Calculated properties

Formula  Symmetry  System  Functional  Remark  Result
gas-phase reaction SeH(OH) → Se + H2O  -  -  ωB97M-V//PBE0-D3(BJ)  not checked against measurements  reaction enthalpy at 298 K 74.9 kJ/mol; Gibbs energy of reaction at 298 K and 1 bar 44 kJ/mol; Gibbs energy of reaction at 500 K and 1 bar 23 kJ/mol; Gibbs energy of reaction at 700 K and 1 bar 2 kJ/mol
Pca2₁ HfO₂ with In on 6.25% and Ta on 6.25% of the cation sites  -  stress-free, Hf₂₈In₂Ta₂O₆₄ SQS supercell, one configuration  DFT-LDA  not checked against measurements  lattice constant a 5.184 Å; lattice constant b 4.974 Å; lattice constant c 5.000 Å
H-loss channel forming HfF⁻ in DEA to gaseous HfHF  -  -  r2SCAN-D4//ωB97X-D3(BJ)  not checked against measurements  thermochemical threshold energy at 0 K 2.52 eV
hydroxylated α-Al₂O₃(0001) (15.3 bridging OH/nm²)  -  band of the Al-O stretch of OH bonded to two Al (one mode per cell) at the reacting site after the step O-H* + MoF6 → O-MoF5* + HF, cell covering 1.4 square nanometres  rev-vdW-DF2  not checked against measurements; the product may have lower forms; less sure, as it couples to atoms that were held  infrared intensity (per cell, field normal to the surface) 1.9 km/mol
the gas-phase ion-pair formation e⁻ + TeO(OH) → Te(OH)⁺ + O⁻ + e⁻  -  -  B2GP-PLYP-D3(BJ)//ωB97X-D3(BJ)  not checked against measurements  thermochemical threshold energy at 0 K 10.95 eV
Mo₃Al₈  #12  random distribution of aluminum vacancies, concentration 8% on the aluminum sublattice, 6.1 per 100 sites overall  r2SCAN on PBEsol geometries  -  density of states at the Fermi level 0.28 states/(eV atom)
the gas-phase ion-pair formation e⁻ + GeH(NH2)2 → Ge(NH2)2⁺ + H⁻ + e⁻  -  -  CCSD(T)//ωB97X-D3(BJ)  not checked against measurements  thermochemical threshold energy at 0 K 9.17 eV
perovskite phase of BaTiO₃  -  film orientation: (110), biaxial strain: +2%, space group: Cm, No. 8  r2SCAN+rVV10  not checked against measurements  effective coordination number of Ti 4.6; largest displacement of Ti from its ideal site 0.24 Å; largest displacement of O from its ideal site 0.05 Å
[TiCl₃(OH)(H₂O)₂]⁰(aq)  -  six-coordinate, distorted octahedral, singlet spin state  B3LYP-D4/C-PCM with no outer waters  -  highest harmonic wavenumber 3815 cm-1
N on O's site in amorphous InGaZnO4 of low density (4.75 g/cm³)  -  mean over sites  r²SCAN  a learned potential made the glass; not checked against measurements, and a related check on crystals missed; the sites that gave a value needn't be typical  reaction energy of filling the O vacancy (negative if favourable) (from ½N2, charge +2 when empty and -1 when filled, Fermi level at the conduction band minimum) 0.04 eV
Σ21 (111) twist grain boundary in fcc Al  -  -  GGA-PBEsol  the same calculation in r2SCAN missed its lab check  grain boundary energy 0.255 J/m²
amorphous gallium zinc oxide (Ga:Zn = 2:1 in atomic ratio) with interstitial hydrogen  -  defect charge -1, hydroxyl bridging Ga and Zn via its O, with bonds of 1.89 and 2.07 Å respectively, H to next O 2.49 Å  r²SCAN  a learned potential made the glass; this method's wavenumbers just missed their lab check  harmonic O-H stretch wavenumber 3711 cm-1; O-H bond length 0.968 Å; Bader charge of H 0.59 e